Computed values

monoclinic C<sub>8</sub>H<sub>7</sub>SbTe<sub>2</sub> (#4), (001)-plane biaxial strain: -1.5%, cell clamped out of plane by HSE06+D3(BJ) => theoretical smallest direct gap 1.103 eV
trigonal K<sub>2</sub>MgCoH<sub>6</sub> (#164), at 5 GPa by LDA => density of states within about 0.2 eV of the Fermi level 0.234 states/eV per atom
YC (Cmcm) by HSE06 => volume 16.0 Å³/atom
NiAu8 (I4/mmm), +1% uniaxial strain along [100] by PET-OMat-S (machine-learned potential) => energy relative to the unstrained cell 0.122 meV/atom, uniaxial stress, positive in tension 0.161 GPa
InGeBi (Cm) by r2SCAN => energy of formation 0.18 eV/atom
tetragonal V<sub>3</sub>Cr<sub>5</sub> (#123), +2% (110) biaxial strain by LDA => density of states within about 0.2 eV of the Fermi level 0.623 states/eV per atom
orthorhombic CaGaNO (#29) by PBEsol => volume 13.9 Å³/atom
BeCd3S4 (P-43m) by GW (G0W0 from r2SCAN) => theoretical smallest direct gap 2.951 eV